crystal  space group  method  remark  elastic constant C44 [GPa]  Poisson's ratio νH in the Hill approximation  polycrystalline longitudinal sound velocity [km s⁻¹]  aggregate shear-wave velocity VS [km s⁻¹]  elastic Debye temperature θD [K]
Sc3AgIn2  P4/mmm, #123  PET-MAD-S 1.6 (machine-learned potential)  -  43.70  0.328  4.228  2.141  256.6
Pd4Au3Al  I4/mmm  EAM (force field)  doubtful: it relaxed to a cell whose proportions differ from the given one's by over 8%  53.21  0.391  3.923  1.659  222.5